Calculations on the (010) surface of Al2NP (space group Cm) (3.5 Å film) with GGA-PBEsol yield a conduction band minimum below the vacuum level of 3.28 eV.